Computed values

We ran r2SCAN meta-GGA on Zr8FeGa2 (C2/m) and found that its electrons per atom (filled shells, Ga 4p) is 2.5 and its band centre from the Fermi level (filled shells, Ga 4p) is -2.15 eV. We ran r2SCAN meta-GGA on BaPd₂In₉ (P6/mmm) and found that its electrons per atom (filled shells, Ba 5p) is 6.0, its band centre from the Fermi level (filled shells, Ba 5p) is -14.89 eV, its electrons per atom (filled shells, Pd 4d) is 9.3, its band centre from the Fermi level (filled shells, Pd 4d) is -3.97 eV, its electrons per atom (filled shells, In 5s) is 1.2 and its band centre from the Fermi level (filled shells, In 5s) is -5.52 eV. We ran r2SCAN+U on Eu2ScMoO6 (P21/c) and found that its electrons per atom (filled shells, Eu 5d) is 1.0, its band centre from the Fermi level (filled shells, Eu 5d) is -4.63 eV, its electrons per atom (filled shells, Eu 4f) is 6.5, its band centre from the Fermi level (filled shells, Eu 4f) is -0.69 eV, its electrons per atom (filled shells, Sc 3d) is 1.2 and its band centre from the Fermi level (filled shells, Sc 3d) is -4.74 eV. We ran r2SCAN meta-GGA on TlSH (Cmcm) and found that its electrons per atom (filled shells, Tl 6s) is 1.9, its band centre from the valence band top (filled shells, Tl 6s) is -5.00 eV, its electrons per atom (filled shells, Tl 6p) is 0.9, its electrons per atom (filled shells, H 1s) is 0.5, its band centre from the valence band top (filled shells, H 1s) is -5.59 eV and its electrons per atom (filled shells, S 3p) is 4.6. We ran r2SCAN meta-GGA on Ba2Ir3SbO12 (C2) and found that its electrons per atom (filled shells, Ba 5p) is 5.9, its band centre from the valence band top (filled shells, Ba 5p) is -12.34 eV, its electrons per atom (filled shells, Ir 5d) is 6.3, its band centre from the valence band top (filled shells, Ir 5d) is -4.15 eV, its electrons per atom (filled shells, Sb 5s) is 0.7 and its band centre from the valence band top (filled shells, Sb 5s) is -8.87 eV. When Fe(SeO₄)F (P1̄) is calculated with r2SCAN+U, the electrons per atom (filled shells, F 2p) is 5.7 and the band centre from the valence band top (filled shells, F 2p) is -3.09 eV. We ran r2SCAN meta-GGA on SrPdIn₂Sn (I4mm) and found that its electrons per atom (filled shells, Pd 4d) is 9.4, its band centre from the Fermi level (filled shells, Pd 4d) is -3.10 eV, its electrons per atom (filled shells, In 5s) is 1.2, its band centre from the Fermi level (filled shells, In 5s) is -5.50 eV, its electrons per atom (filled shells, In 5p) is 2.1 and its band centre from the Fermi level (filled shells, In 5p) is -3.08 eV. We ran r2SCAN+rVV10 on RbCuHgSe₂ (P2/c) and found that its electrons per atom (filled shells, Se 4p) is 5.0 and its band centre from the valence band top (filled shells, Se 4p) is -2.34 eV. When RbGeI3 (P212121) is calculated with r2SCAN+rVV10, the electrons per atom (filled shells, Rb 4p) is 6.0, the band centre from the valence band top (filled shells, Rb 4p) is -10.51 eV, the electrons per atom (filled shells, Ge 4s) is 2.0, the band centre from the valence band top (filled shells, Ge 4s) is -6.45 eV, the electrons per atom (filled shells, Ge 4p) is 1.9 and the electrons per atom (filled shells, I 5p) is 5.3. We ran r2SCAN meta-GGA on Li₃TbSc₂Se₆ (C2/m) and found that its electrons per atom (filled shells, Tb 5d) is 1.9, its electrons per atom (filled shells, Sc 3d) is 1.6, its electrons per atom (filled shells, Se 4p) is 4.9 and its band centre from the valence band top (filled shells, Se 4p) is -2.05 eV. When CsKSn₂Bi₂ (P3m1) is calculated with r2SCAN+rVV10, the electrons per atom (filled shells, Sn 5p) is 2.6, the band centre from the valence band top (filled shells, Sn 5p) is -2.26 eV, the electrons per atom (filled shells, Bi 6s) is 1.7, the band centre from the valence band top (filled shells, Bi 6s) is -11.04 eV, the electrons per atom (filled shells, Bi 6p) is 3.6 and the band centre from the valence band top (filled shells, Bi 6p) is -2.45 eV. We ran r2SCAN meta-GGA on PrCr2Si2C (P4/mmm) and found that its electrons per atom (filled shells, Pr 5d) is 2.4, its band centre from the Fermi level (filled shells, Pr 5d) is -3.36 eV, its electrons per atom (filled shells, Cr 3d) is 5.1, its band centre from the Fermi level (filled shells, Cr 3d) is -2.60 eV, its electrons per atom (filled shells, Si 3p) is 2.8 and its band centre from the Fermi level (filled shells, Si 3p) is -3.42 eV. We ran r2SCAN meta-GGA on FePdPtAu (P4mm) and found that its electrons per atom (filled shells, Au 5d) is 9.7 and its band centre from the Fermi level (filled shells, Au 5d) is -4.09 eV. We ran r2SCAN+U on Li₂FeP₂O₇ (P2₁) and found that its electrons per atom (filled shells, Fe 3d) is 6.2, its band centre from the valence band top (filled shells, Fe 3d) is -3.23 eV, its electrons per atom (filled shells, P 3p) is 1.1, its band centre from the valence band top (filled shells, P 3p) is -7.12 eV, its electrons per atom (filled shells, O 2p) is 5.1 and its band centre from the valence band top (filled shells, O 2p) is -4.83 eV. When ScMg₄Pt₅ (P4/mmm) is calculated with r2SCAN meta-GGA, the electrons per atom (filled shells, Sc 3d) is 1.9, the band centre from the Fermi level (filled shells, Sc 3d) is -3.22 eV, the electrons per atom (filled shells, Pt 5d) is 9.3 and the band centre from the Fermi level (filled shells, Pt 5d) is -3.44 eV. We ran r2SCAN meta-GGA on Ti₆Ga₂C (P4/mmm) and found that its electrons per atom (filled shells, C 2p) is 3.4 and its band centre from the Fermi level (filled shells, C 2p) is -3.88 eV. When Y₂CuZn₃Ga₄ (P4̄m2) is calculated with r2SCAN meta-GGA, the electrons per atom (filled shells, Ga 4s) is 1.3, the band centre from the Fermi level (filled shells, Ga 4s) is -6.80 eV, the electrons per atom (filled shells, Ga 4p) is 2.8 and the band centre from the Fermi level (filled shells, Ga 4p) is -3.08 eV. When Cs₂Mn₃InF₁₂ (R3̄m) is calculated with r2SCAN+U, the electrons per atom (filled shells, Cs 5p) is 6.0, the band centre from the Fermi level (filled shells, Cs 5p) is -8.12 eV, the electrons per atom (filled shells, Mn 3d) is 5.0, the band centre from the Fermi level (filled shells, Mn 3d) is -3.13 eV, the electrons per atom (filled shells, In 5s) is 0.4 and the band centre from the Fermi level (filled shells, In 5s) is -7.50 eV. We ran r2SCAN meta-GGA on Ag₈Al₂Sn (C2/m) and found that its electrons per atom (filled shells, Sn 5p) is 3.2 and its band centre from the Fermi level (filled shells, Sn 5p) is -3.41 eV. When C8H5NO5 (P21/c) is calculated with r2SCAN+rVV10, the electrons per atom (filled shells, C 2p) is 2.5, the band centre from the valence band top (filled shells, C 2p) is -5.67 eV, the electrons per atom (filled shells, H 1s) is 0.7, the band centre from the valence band top (filled shells, H 1s) is -6.07 eV, the electrons per atom (filled shells, O 2p) is 4.4 and the band centre from the valence band top (filled shells, O 2p) is -4.34 eV. We ran r2SCAN+rVV10 on C₈H₄O₄Sn (C2) and found that its electrons per atom (filled shells, Sn 5s) is 1.7, its band centre from the valence band top (filled shells, Sn 5s) is -3.76 eV, its electrons per atom (filled shells, Sn 5p) is 1.1, its band centre from the valence band top (filled shells, Sn 5p) is -3.59 eV, its electrons per atom (filled shells, H 1s) is 0.7 and its band centre from the valence band top (filled shells, H 1s) is -6.07 eV. When SrNiZnGa (R3m) is calculated with r2SCAN meta-GGA, the electrons per atom (filled shells, Ga 4p) is 3.2 and the band centre from the Fermi level (filled shells, Ga 4p) is -2.70 eV. We ran r2SCAN meta-GGA on Y3Pd4Ga2 (C2/m) and found that its electrons per atom (filled shells, Ga 4p) is 2.3 and its band centre from the Fermi level (filled shells, Ga 4p) is -2.61 eV. When CsRhUS₃ (Cmcm) is calculated with r2SCAN+rVV10, the electrons per atom (filled shells, Cs 5p) is 6.0, the band centre from the Fermi level (filled shells, Cs 5p) is -8.88 eV, the electrons per atom (filled shells, Rh 4d) is 8.1, the band centre from the Fermi level (filled shells, Rh 4d) is -2.45 eV, the electrons per atom (filled shells, U 6d) is 2.8 and the electrons per atom (filled shells, U 5f) is 2.9. When Au₄SiSb (P1̄) is calculated with r2SCAN meta-GGA, the electrons per atom (filled shells, Sb 5p) is 3.4 and the band centre from the Fermi level (filled shells, Sb 5p) is -3.24 eV. When Sc₂SnSe (Pmmn) is calculated with r2SCAN meta-GGA, the electrons per atom (filled shells, Sc 3d) is 1.8, the band centre from the Fermi level (filled shells, Sc 3d) is -2.42 eV, the electrons per atom (filled shells, Sn 5s) is 1.5, the band centre from the Fermi level (filled shells, Sn 5s) is -7.46 eV, the electrons per atom (filled shells, Sn 5p) is 3.3 and the band centre from the Fermi level (filled shells, Sn 5p) is -1.94 eV. We ran r2SCAN meta-GGA on zinc metaarsenite (ZnAs₂O₄) (P4₂/mbc) and found that its electrons per atom (filled shells, Zn 3d) is 9.9, its band centre from the valence band top (filled shells, Zn 3d) is -4.49 eV, its electrons per atom (filled shells, As 4s) is 1.4, its band centre from the valence band top (filled shells, As 4s) is -7.21 eV, its electrons per atom (filled shells, As 4p) is 1.7 and its band centre from the valence band top (filled shells, As 4p) is -3.95 eV. When Ag₃Ga₃Al₂ (C2/m) is calculated with r2SCAN meta-GGA, the electrons per atom (filled shells, Ag 4d) is 9.7, the band centre from the Fermi level (filled shells, Ag 4d) is -5.63 eV, the electrons per atom (filled shells, Ga 4s) is 1.3, the band centre from the Fermi level (filled shells, Ga 4s) is -6.10 eV, the electrons per atom (filled shells, Ga 4p) is 2.2 and the band centre from the Fermi level (filled shells, Ga 4p) is -3.53 eV. We ran r2SCAN meta-GGA on NaAcRuH₆ (P3m1) and found that its electrons per atom (filled shells, Ac 6d) is 1.8, its band centre from the valence band top (filled shells, Ac 6d) is -3.17 eV, its electrons per atom (filled shells, Ac 5f) is 0.5, its band centre from the valence band top (filled shells, Ac 5f) is -2.55 eV, its electrons per atom (filled shells, Ru 4d) is 7.4 and its band centre from the valence band top (filled shells, Ru 4d) is -1.41 eV. We ran r2SCAN meta-GGA on zirconium monosulfide (ZrS) (P4/nmm) and found that its electrons per atom (filled shells, Zr 4d) is 3.2, its band centre from the Fermi level (filled shells, Zr 4d) is -3.36 eV, its electrons per atom (filled shells, S 3p) is 4.5 and its band centre from the Fermi level (filled shells, S 3p) is -5.59 eV. When NiGaSn (F4̄3m) is calculated with r2SCAN meta-GGA, the electrons per atom (filled shells, Ni 3d) is 8.9, the band centre from the Fermi level (filled shells, Ni 3d) is -2.25 eV, the electrons per atom (filled shells, Ga 4s) is 1.2, the band centre from the Fermi level (filled shells, Ga 4s) is -6.68 eV, the electrons per atom (filled shells, Ga 4p) is 2.2 and the band centre from the Fermi level (filled shells, Ga 4p) is -4.00 eV. We ran r2SCAN meta-GGA on Ba₂Au₆GaBi (C2/m) and found that its electrons per atom (filled shells, Ba 5p) is 6.0, its band centre from the Fermi level (filled shells, Ba 5p) is -14.03 eV, its electrons per atom (filled shells, Au 5d) is 9.7, its band centre from the Fermi level (filled shells, Au 5d) is -4.51 eV, its electrons per atom (filled shells, Ga 4s) is 1.4 and its band centre from the Fermi level (filled shells, Ga 4s) is -6.91 eV.